crystal; symmetry; case; method; remark; result
rhombohedral Zn₃InAlSe₆; R3; -; hybrid DFT (HSE06); -; computed band gap Eg 2.31 eV
tetragonal Sc₃Pd₂Hg; P4/mmm; -; DFT (r2SCAN); -; ΔEf -0.79 eV/atom
monoclinic ordered WGe₀.₅Sn₁.₅; Cm; -; PET-OMAD-S (machine-learned potential); -; lowest zone-center optical phonon frequency (negative if imaginary) 92.73 cm⁻¹
CdPd2Zn; Fm-3m; -; DFT (r2SCAN); -; atomic volume 15.5 Å^3/atom
rhombohedral AgNi₂IO₆; R3; -1% (0001) biaxial strain; HISS; not the ground state; atomic volume 11.3 Å^3/atom
orthorhombic HfPtGe; Pnma; +1% (010) biaxial strain; DFT (r2SCAN); -; atomic volume 17.0 Å^3/atom
tetragonal KNbO₃; -; -2% (110) biaxial strain; hybrid DFT (HSE06); -; computed band gap Eg 2.95 eV
tetragonal LaCo₂As₂; I4/mmm; -; DFT-PBEsol; doubtful; "spin-orbit-induced magnetic anisotropy energy (positive for an easy axis) 0.135 meV per atom; MCA energy density (+ easy axis, − easy plane) 1.301 MJ/m³"
orthorhombic W₂IrRh₃Al₂; Amm2; -; OFR2; doubtful: it includes the strain energy of another functional's geometry; E − E(I4mm ordering) 1.873 meV per atom
trigonal MgHgCdSe₃; P3m1; -; PET-OMAD-S (machine-learned potential); -; bulk elastic modulus 49 GPa
monoclinic KNa₂Au₃AsP; Cm; Cm site ordering; PET-OMat-S (machine-learned potential); -; "shear sound speed (polycrystalline) 1.149 km/s; θD from the mean sound velocity 132.5 K"
cubic BSe; Fm3̄m; -; r²SCAN+rVV10; -; "polycrystalline longitudinal elastic wave velocity vl 6.404 km/s; shear sound speed (polycrystalline) 3.855 km/s; θD from the mean sound velocity 540.6 K"